Computed values

[HSE06 hybrid DFT] Y3AlSe2 (space group Immm), (001) surface, 12.7 Å film (remark: doubtful: it includes the strain energy of another functional's geometry): surface energy = 1.0 J/m2
[MACE-MPA-0 (machine-learned potential)] Cr2O3(010) (space group Immm), 7.7 Å thick layer (remark: not the ground state): surface energy = 1.3 J/m2
[HSE06 hybrid DFT] BaZrPd2Sb2(11-20) (space group P-3m1), 6.8 Å thick layer (remark: doubtful: it includes the strain energy of another functional's geometry): surface energy = 0.9 J/m2
[HSE06 hybrid DFT] RuSnSe(001) (space group P21/c), 8.8 Å thick layer (remark: doubtful: it includes the strain energy of another functional's geometry): surface energy = 0.6 J/m2
[HISS] Cu2PSe4(101) (space group I-42m), 4.8 Å thick layer (remark: doubtful: it includes the strain energy of another functional's geometry): surface energy = 0.2 J/m2
[r2SCAN+rVV10] delafossite AgAlO2 (space group R-3m), (10-10) surface, 6.7 Å film (remark: doubtful: it includes the strain energy of another functional's geometry): surface energy = 2.9 J/m2
[vdW-DF3-opt1] Ti2RuRh(110) (space group Fm-3m), 6.5 Å thick layer (remark: doubtful: it includes the strain energy of another functional's geometry): surface energy = 2.4 J/m2
[DFT (PBEsol)] PdAgSn4(101) (space group P4/mmm), 15.1 Å thick layer: surface energy = 0.6 J/m2